First-principles data

r2SCAN+rVV10 with HSE06 band edges run on BaTiO3(100) (P4mm) with a Lu(10-10) (P6_3/mmc) overlayer (remark: this method failed a lab check: a barrier's change between two metals on one substrate) finished: ΦBn = 0.02 eV, ΦBp = 3.27 eV
r2SCAN+rVV10 with HSE06 band edges run on NiAl(110) coating on Sr-terminated orthorhombic perovskite-type SrHfO3(010) finished: ΦBn = 2.50 eV
r2SCAN+rVV10 with HSE06 band edges run on InSe(0001) (P-6m2) with an Al(110) (Fm-3m) overlayer (remark: this method failed a lab check: a barrier's change between two metals on one substrate) finished: ΦBn = -0.26 eV, ΦBp = 1.36 eV
r2SCAN+rVV10 with HSE06 band edges run on Au(111) coating on Sr-terminated orthorhombic perovskite-type SrHfO3(101) finished: ΦBn = 3.53 eV
r2SCAN+rVV10 with HSE06 band edges run on Nb(110) coating on A-type sesquioxide-type La2O3(0001) finished: ΦBn = 1.04 eV
r2SCAN with HSE06 band edges run on Co2Si on β-Ga2O3(010) (remark: this method failed its lab check) finished: ΦBn = 0.76 eV, ΦBp = 3.43 eV
HSE06 run on Ge_Si at the TiC(111)/4H-SiC(000-1) interface, impurity sheet density 3.05×10¹⁴ cm⁻² (remark: the cell has a built-in field; an idealized interface; the same calculation in r2SCAN failed its lab check on Si and Ge) finished: electron Schottky barrier height = 0.40 eV, p-type SBH = 2.74 eV
r2SCAN with HSE06 band edges run on ZrRuSi/ZnO(10-10) Schottky contact (remark: this method failed its lab check) finished: ΦBn = -0.37 eV, ΦBp = 2.86 eV
r2SCAN with HSE06 band edges run on V5Si3 on Si(110), with segregated In (remark: this method failed its lab check) finished: ΦBn = 0.57 eV, ΦBp = 0.55 eV
r2SCAN+rVV10 with HSE06 band edges run on monolayer PdS2 on Ti(10-10) (remark: the sheet didn't stay whole; this method failed a lab check: a barrier's change between two contacts, against spectra) finished: ΦBn = 1.448 eV, ΦBp = 0.789 eV
r2SCAN+rVV10 with HSE06 band edges run on AlSb(111)B (F-43m) with an In(101) (I4/mmm) overlayer (remark: this method failed a lab check: a barrier's change between two metals on one substrate) finished: ΦBn = 1.12 eV, ΦBp = 0.43 eV
r2SCAN run on substitutional As on the Si site at the Mo(110)/4H-SiC(0001) interface, impurity sheet density 1.22×10¹⁴ cm⁻² (remark: the cell has a built-in field; a lone dopant may differ; an idealized interface; this method failed its lab check on Si and Ge) finished: electron Schottky barrier height = 1.60 eV, p-type SBH = 1.00 eV
r2SCAN+rVV10 with HSE06 band edges run on Mg2NF(101) (I4_1/amd) with a Pt3Si(10-1) (C2/m) overlayer (remark: this method failed a lab check: a barrier's change between two metals on one substrate) finished: ΦBn = 2.12 eV, ΦBp = 1.55 eV
r2SCAN with HSE06 band edges run on RhSi/diamond(110) Schottky contact (remark: this method failed its lab check) finished: ΦBn = 4.23 eV, ΦBp = 1.07 eV
r2SCAN with HSE06 band edges run on Ti5Si3/BP(001) Schottky contact (remark: this method failed a lab check: a barrier's change between two contacts on one III–V crystal; this method failed a lab check: a barrier's change between two nitrides or other such compounds on Si or Ge) finished: ΦBn = 0.86 eV, ΦBp = 1.09 eV
r2SCAN+rVV10 with HSE06 band edges run on B(11-20) (R-3m) with a NbAu2(10-11) (P6/mmm) overlayer (remark: this method failed a lab check: a barrier's change between two metals on one substrate) finished: ΦBn = 2.14 eV, ΦBp = -0.09 eV
r2SCAN with HSE06 band edges run on V on CdZnTe2(110) (remark: this method failed a lab check: a barrier's change between two contacts on one III–V crystal; this method failed a lab check: a barrier's change between two nitrides or other such compounds on Si or Ge) finished: ΦBn = 0.27 eV, ΦBp = 1.20 eV
r2SCAN+rVV10 with HSE06 band edges run on In(101) coating on K2NiF4-type Sr2TiO4(001) finished: ΦBn = 0.23 eV
r2SCAN+rVV10 with HSE06 band edges run on Al2TiO5(010) (Cmcm) with a PrPt2(111) (Fd-3m) overlayer (remark: this method failed a lab check: a barrier's change between two metals on one substrate; 4f levels left out) finished: ΦBn = 0.50 eV, ΦBp = 4.23 eV
r2SCAN with HSE06 band edges run on In on Ge(001) finished: ΦBn = 0.75 eV, ΦBp = -0.10 eV; vs experimental value: In on Ge: Schottky barrier for electrons 0.64 eV (300 K, n-type, highest reported value)
r2SCAN with HSE06 band edges run on PdGe/ZnO(0001) Schottky contact (remark: this method failed its lab check) finished: ΦBn = 0.30 eV, ΦBp = 2.20 eV
r2SCAN run on In in place of Si at the interface of TiN(001) on Si(001), 1.35×10¹⁴ per cm² (remark: an idealized interface; this method failed its lab check) finished: electron Schottky barrier height = 0.64 eV, p-type SBH = 0.14 eV
r2SCAN+rVV10 with HSE06 band edges run on NdSF(001) (P4/nmm) with a MoP(0001) (P-6m2) overlayer (remark: this method failed a lab check: a barrier's change between two metals on one substrate; 4f levels left out) finished: ΦBn = -0.19 eV, ΦBp = 2.24 eV
r2SCAN with HSE06 band edges run on WSi2/N-terminated diamond(111) Schottky contact (remark: this method failed its lab check) finished: ΦBn = 1.04 eV, ΦBp = 4.26 eV